Formula & Case & Theory & Remark & Result \\
\hline
amorphous In2O3 & In atom (bonded to 5 O; to 6 O without the defect; 2.36 Å from the defect) at an O vacancy (charge +2; the missing O was bonded to 3 In; nearest metals In at 2.2 Å, In at 2.4 Å, In at 2.6 Å, In at 3.2 Å and In at 3.6 Å) & HSE06 on r2SCAN geometries & such values missed their lab check, which had only other elements; a learned potential made the glass & indium-115 quadrupolar coupling C_Q -249 MHz \\
amorphous InGaZnO4 generated with a cooling rate of 3 K/ps & In atom (bonded to 5 O at 2.10 to 2.35 Å), defect-free, quenched sample 7 & r2SCAN with semicore states & such values missed their lab check, which had only other elements; a learned potential made the glass; the sign means little, as η is near 1 & indium-115 quadrupolar coupling C_Q 167 MHz \\
amorphous InGaO_x (In/Ga = 3/1) & In atom (neighbours O at 2.12, 2.12, 2.14, 2.16, 2.29 and 2.36 Å; nearest metal Ga at 3.05 Å; 3.98 Å from the defect) at an O vacancy (charge +2; the missing O was bonded to 2 In and 2 Ga; nearest metals In at 2.2 Å, Ga at 2.4 Å, In at 2.5 Å, Ga at 2.6 Å and Ga at 3.4 Å) & r2SCAN & such values missed their lab check, which had only other elements; a learned potential made the glass; includes a lasting rearrangement of the glass & indium-115 quadrupolar coupling C_Q -164 MHz; quadrupole asymmetry parameter η 0.88 \\
a-InGaZnO (In:Ga:Zn = 2:1:1) & In atom (bonded to 5 O and 1 H; to 6 O without the defect; 2.18 Å from the defect) at an O vacancy holding one H (charge +1; as H on metal; the missing O was bonded to 3 In and 1 Zn; nearest metals In at 1.9 Å, In at 2.2 Å, In at 2.3 Å, Ga at 3.5 Å and Zn at 3.5 Å) & r2SCAN & such values missed their lab check, which had only other elements; a learned potential made the glass; includes a lasting rearrangement of the glass & indium-115 quadrupolar coupling C_Q 117 MHz; quadrupole asymmetry parameter η 0.51 \\
a-InGaZnO (In:Ga:Zn = 2:1:3) & In atom (bonded to 5 O; to 6 O without the defect; 3.70 Å from the defect) at interstitial H (charge -1; as H on metal; nearest metals Ga at 1.6 Å, Ga at 2.0 Å, Zn at 2.6 Å, Zn at 3.1 Å and In at 3.3 Å) & HSE06 on r2SCAN geometries & such values missed their lab check, which had only other elements; a learned potential made the glass; usually not the lowest form at this charge & indium-115 quadrupolar coupling C_Q 276 MHz \\
amorphous In-Ga-Zn oxide (In:Ga:Zn = 2:2:1) & In atom (bonded to 5 O at 2.09 to 2.23 Å) (the higher in coupling of 2 such), defect-free, quenched sample 5 & r2SCAN with semicore states & such values missed their lab check, which had only other elements; a learned potential made the glass & indium-115 quadrupolar coupling C_Q 308 MHz \\
a-InGaZnO (In:Ga:Zn = 3:1:1) & In atom (bonded to 5 O; 3.37 Å from the defect) at an O vacancy (charge +2; the missing O was bonded to 2 In and 2 Zn; nearest metals In at 2.0 Å, Zn at 2.3 Å, Zn at 2.3 Å, In at 3.0 Å and Zn at 3.4 Å) & r2SCAN & such values missed their lab check, which had only other elements; a learned potential made the glass; includes a lasting rearrangement of the glass; the sign means little, as η is near 1 & indium-115 quadrupolar coupling C_Q -136 MHz; quadrupole asymmetry parameter η 0.99 \\
amorphous InGaO_x (In/Ga = 2/1) & In atom (bonded to 6 O; to 7 O without the defect; 2.64 Å from the defect) at an O vacancy (charge 0; the missing O was bonded to 4 In; nearest metals In at 1.9 Å, In at 2.1 Å, In at 2.2 Å, In at 2.6 Å and In at 3.6 Å) & LAK on r2SCAN geometries & such values missed their lab check, which had only other elements; a learned potential made the glass; it may ionize in a larger cell & indium-115 quadrupolar coupling C_Q -227 MHz \\
a-InGaZnO (In:Ga:Zn = 5:1:6) & In atom (bonded to 5 O at 2.03 to 2.24 Å), defect-free, quenched sample 4 & r2SCAN with semicore states & such values missed their lab check, which had only other elements; a learned potential made the glass & indium-115 quadrupolar coupling C_Q 210 MHz \\
a-InGaZnO (In:Ga:Zn = 5:1:3) & In atom (bonded to 5 O; to 6 O without the defect; 3.92 Å from the defect) at interstitial H (charge -1; as a hydroxyl; nearest metals Zn at 2.4 Å, In at 2.5 Å, In at 2.6 Å, In at 2.9 Å and In at 3.1 Å) & r2SCAN & such values missed their lab check, which had only other elements; a learned potential made the glass; it may ionize in a larger cell; metals trap two of the electrons, and in HSE06 such forms are almost never as stable as charge +1; includes a lasting rearrangement of the glass & indium-115 quadrupolar coupling C_Q 169 MHz; quadrupole asymmetry parameter η 0.65 \\
a-InGaZnO (In:Ga:Zn = 10:1:1) & In atom (bonded to 4 O; 2.49 Å from the defect) at an O vacancy holding two H (charge 0; as two H on metals; the missing O was bonded to 3 In; nearest metals In at 1.7 Å, In at 2.3 Å, In at 2.3 Å, In at 3.1 Å and In at 3.6 Å) & r2SCAN & such values missed their lab check, which had only other elements; a learned potential made the glass & indium-115 quadrupolar coupling C_Q 332 MHz; quadrupole asymmetry parameter η 0.20 \\
amorphous In-Zn oxide (In:Zn = 1:3) & In atom (bonded to 6 O at 2.12 to 2.40 Å), defect-free, quenched sample 1 & LAK on r2SCAN geometries & such values missed their lab check, which had only other elements; a learned potential made the glass & indium-115 quadrupolar coupling C_Q -226 MHz \\
a-InGaZnO (In:Ga:Zn = 2:1:2) & In atom (bonded to 6 O at 2.10 to 2.60 Å), defect-free, quenched sample 3 & r2SCAN & such values missed their lab check, which had only other elements; a learned potential made the glass; the sign means little, as η is near 1 & indium-115 quadrupolar coupling C_Q -117 MHz; quadrupole asymmetry parameter η 0.96 \\
a-InGaZnO (In:Ga:Zn = 4:1:1) & In atom (bonded to 6 O; 2.59 Å from the defect) at interstitial H (charge -1; as a hydroxyl; nearest metals In at 2.6 Å, In at 2.6 Å, Zn at 2.7 Å, In at 2.8 Å and In at 2.8 Å) & LAK on r2SCAN geometries & such values missed their lab check, which had only other elements; a learned potential made the glass; metals trap two of the electrons, and in HSE06 such forms are almost never as stable as charge +1 & indium-115 quadrupolar coupling C_Q 159 MHz \\
a-InGaZnO (In:Ga:Zn = 1:1:2) & In atom (bonded to 5 O at 2.05 to 2.51 Å), defect-free, quenched sample 1 & r2SCAN & such values missed their lab check, which had only other elements; a learned potential made the glass & indium-115 quadrupolar coupling C_Q -330 MHz; quadrupole asymmetry parameter η 0.57 \\
a-InGaZnO (In:Ga:Zn = 1:3:2) & In atom (bonded to 6 O at 2.05 to 2.39 Å), defect-free, quenched sample 2 & LAK on r2SCAN geometries & such values missed their lab check, which had only other elements; a learned potential made the glass & indium-115 quadrupolar coupling C_Q -299 MHz \\